Computed values

Crystal	Space group	Functional	Remark	Energy relative to the composition-weighted average of Ca3SnO and Ca3SiO in their Pm-3m forms [meV atom⁻¹]
Ca6SnSiO2	P4/mmm	SCAN	doubtful: it includes the strain energy of another functional's geometry	3.197
Ca12SnSi3O4	Im-3m	r2SCAN meta-GGA	doubtful: the cell and its end members may not have kept one structure	2.640